DFT results

Calculations on an In atom (bonded to 6 O; 3.13 Å from the defect) at an O vacancy holding two H (charge 0; as two H on metals; the missing O was bonded to 1 In and 2 Ga; nearest metals Ga at 2.1 Å, In at 2.1 Å, Ga at 2.4 Å, Ga at 3.2 Å and In at 3.7 Å) in a-In–Ga–Zn–O with cation ratio In:Ga:Zn = 3:2:1 with r2SCAN (remark: not checked against measurements; a learned potential made the glass; with the core hole its sign may differ) yield an initial-state In 1s binding-energy shift (relative to its element's mean in the defect-free film) of -0.01 eV and an initial-state In 1s binding-energy shift (relative to the same atom without the defect) of 0.09 eV.

With r2SCAN, we obtain for an In atom (bonded to 4 O and 1 H; to 6 O without the defect; 1.91 Å from the defect) at an O vacancy with one H 4.0 Å away (charge -1; as H on metal; the missing O was bonded to 1 In, 1 Ga and 1 Zn; the metals nearest to the vacant site are Ga at 1.4 Å, In at 1.7 Å, Zn at 2.2 Å, Zn at 3.3 Å and In at 3.5 Å) in InGaZnO4 (amorphous) (remark: not checked against measurements; a learned potential made the glass; metals trap two of the electrons, and in HSE06 such forms are almost never as stable as charge +1; without the cell's charged background, about 0.2 eV higher per unit of positive charge; with the core hole its sign may differ) an initial-state In 1s binding-energy shift (relative to its element's mean in the defect-free film) of -0.03 eV and an initial-state In 1s binding-energy shift (relative to the same atom without the defect) of 0.32 eV.

Calculations on an In atom (with a share of the trapped electrons; neighbours O at 2.11, 2.24, 2.36 and 2.37 Å; nearest metal In at 2.82 Å; 2.71 Å from the defect) at interstitial H (charge -1; as a hydroxyl; nearest metals In at 2.5 Å, In at 2.6 Å, In at 2.7 Å, In at 2.8 Å and In at 2.9 Å) in amorphous In2O3 with r2SCAN (remark: not checked against measurements; a learned potential made the glass; it may ionize in a larger cell; metals trap two of the electrons, and in HSE06 such forms are almost never as stable as charge +1; includes a lasting rearrangement of the glass; without the cell's charged background, about 0.2 eV higher per unit of positive charge; with the core hole its sign may differ) yield an initial-state In 1s binding-energy shift (relative to its element's mean in the defect-free film) of 0.73 eV and an initial-state In 1s binding-energy shift (relative to the same atom without the defect) of 0.55 eV.